DFT results

CuRh$_{4}$Zr$_{5}$ (space group P4/mmm, tetragonal) | GGA-PBEsol | volume 17.1 Å^3/atom
LaZr2Ga2 (space group I4/mmm) | MACE-MPA-0 (machine-learned potential) | volume 24.0 Å^3/atom
Mo$_{9}$W$_{2}$ (space group C2/m, monoclinic) | r2SCAN meta-GGA | volume 15.7 Å^3/atom
Al$_{3}$AgCu$_{2}$ (space group P4/mmm, tetragonal) | r2SCAN meta-GGA | volume 14.2 Å^3/atom